DFT results

Calculations on Hf3ZrZn2N2 (space group Cm) with r²SCAN+SOC (remark: doubtful: it includes the strain energy of another functional's geometry) yield a heat of formation of -1.06 eV atom⁻¹. Calculations on KNaZrCl₆ (space group I4̄, tetragonal) with DFT-LDA yield a heat of formation of -2.23 eV atom⁻¹. With DFT-LDA, we obtain for IrCuAl₂ (space group Cmme, orthorhombic) a heat of formation of -0.67 eV atom⁻¹. Calculations on Mg₃AgAl₃Ge₂ (space group P6̄2m, hexagonal) with HSE06 hybrid DFT (remark: doubtful: it includes the strain energy of another functional's geometry) yield a heat of formation of -0.15 eV atom⁻¹. Calculations on GaAl₃BP₅ (space group R3m, rhombohedral) with DFT (PBEsol) yield a heat of formation of -0.36 eV atom⁻¹. Calculations on Hf3S3Se2Te (space group P3m1) with r²SCAN+D3(BJ)-ATM yield a heat of formation of -1.61 eV atom⁻¹. With HSE06 hybrid DFT, we obtain for ZrNbAl₄ (space group P6/mmm, hexagonal) a heat of formation of -0.34 eV atom⁻¹. With MACE-MPA-0 (machine-learned potential), we obtain for LuInNb₂O₈ (space group Cm, monoclinic) a heat of formation of -2.79 eV atom⁻¹. With HSE06 hybrid DFT, we obtain for LaInGaSn (space group Pmmm) (remark: doubtful: it includes the strain energy of another functional's geometry) a heat of formation of -0.58 eV atom⁻¹. Calculations on InGaS2 (space group C2/c) with r2SCAN meta-GGA yield a heat of formation of -0.69 eV atom⁻¹. Calculations on MoPdZn₂ (space group P4/mmm, tetragonal) with r²SCAN+SOC yield a heat of formation of -0.17 eV atom⁻¹. Calculations on V2Ir3Al (space group P4/mmm) with r2SCAN meta-GGA yield a heat of formation of -0.71 eV atom⁻¹. Calculations on Y₂IrRh (space group Fm3̄m, cubic) with DFT (PBEsol) yield a heat of formation of -0.79 eV atom⁻¹. Calculations on NbCu₃ (space group P4/mmm, tetragonal) with DFT (PBEsol) yield a heat of formation of 0.05 eV atom⁻¹. Calculations on CaAg₂SiSe₂S₂ (space group C2, monoclinic) with r²SCAN+D3(BJ) yield a heat of formation of -0.91 eV atom⁻¹. With r2SCAN meta-GGA, we obtain for RbK₂TaSe₄ (space group I4̄2m, tetragonal) a heat of formation of -1.29 eV atom⁻¹. With r2SCAN meta-GGA, we obtain for LaInSiGe (space group P3m1, trigonal) a heat of formation of -0.50 eV atom⁻¹. Calculations on BaMgTe₂ (space group Cmcm, orthorhombic) with r2SCAN meta-GGA yield a heat of formation of -1.54 eV atom⁻¹. Calculations on ordered CaS₀.₈Se₀.₂ (space group I4/mmm, tetragonal) with DFT (PBEsol) yield a heat of formation of -2.17 eV atom⁻¹. Calculations on TiNb2Si6 (space group C222) with r2SCAN meta-GGA yield a heat of formation of -0.54 eV atom⁻¹. Calculations on HfZrSc₂Ga₄Sb₄ (space group I4mm, tetragonal) with PET-OMAD-S (machine-learned potential) yield a heat of formation of -0.50 eV atom⁻¹. Calculations on AgAl₂AsSe₂ (space group I4̄m2, tetragonal) with DFT (PBEsol) yield a heat of formation of -0.50 eV atom⁻¹. Calculations on Cd2Ga2O5 (space group R3m) with HSE06 hybrid DFT yield a heat of formation of -1.40 eV atom⁻¹. Calculations on In₄AuSb₂As₃ (space group Imm2, orthorhombic) with HSE06 hybrid DFT yield a heat of formation of -0.13 eV atom⁻¹.